a-WO3 vs. a-HfO2 substrate pair (the former modeling W native oxide with 4.1 OH/nm², the latter with 6.7 OH/nm²), initial uptake of tetrakis(dimethylamido)hafnium after the inhibitor bis(dimethylamino)dimethylsilane (100 Pa; a layer with a one-molecule gap in each cell wherever it stays), p_precursor = 10 Pa | transition-state theory on r2SCAN+rVV10 (no better than guessing on published processes) (remark: this method missed its lab check on sticking probabilities; first steps on ideal surfaces, not a film's selectivity; one patch of a glass that a learned potential made; this approach missed its lab check on selectivity; uptake on HfO2 may be too high; uptake on oxidised W may be too low) | base-10 logarithm of the oxidized-W-to-HfO2 uptake rate ratio at 150 °C -7.4 | base-10 logarithm of the oxidized-W-to-HfO2 uptake rate ratio at 250 °C -7.5 | base-10 logarithm of the oxidized-W-to-HfO2 uptake rate ratio at 350 °C -7.6